Calculated properties

With DFT-HSE06, we obtain for the (100) face of TaHfVC3 (space group No. 107) (7.8-Å-thick slab) (remark: doubtful: it includes the strain energy of another functional's geometry) a specific surface energy of 3.19 J m-2.
Calculations on the (11-20) face of GaInTe (space group No. 156) (4.2-Å-thick slab) with DFT-r2SCAN yield a specific surface energy of 0.27 J m-2.
Calculations on the (10-10) face of GaScMg (space group No. 194) (16.4-Å-thick slab) with HSE12s (remark: doubtful: it includes the strain energy of another functional's geometry) yield a specific surface energy of 1.67 J m-2.
Calculations on the (10-11) face of Sn2Ni3 (space group No. 166) (4.4-Å-thick slab) with DFT-PBEsol yield a specific surface energy of 1.30 J m-2.
With r2SCAN+D3(BJ)-ATM, we obtain for the (11-20) face of Zn3Mg2Se2Te3 (space group No. 160) (6.4-Å-thick slab) (remark: doubtful: it includes the strain energy of another functional's geometry) a specific surface energy of 0.46 J m-2.
Calculations on the (001) surface of Ir2Ni (space group I4/mmm) (21.6 Å film) with vdW-DF3-opt1 (remark: doubtful: it includes the strain energy of another functional's geometry) yield a specific surface energy of 3.44 J m-2.
Calculations on the (11-20) face of Cu3Sr (space group No. 166) (8.3-Å-thick slab) with DFT-PBEsol yield a specific surface energy of 1.07 J m-2.
Calculations on the (100) face of Pt6Rh2Ru (space group No. 12) (8.2-Å-thick slab) with r2SCAN+SOC yield a specific surface energy of 2.26 J m-2.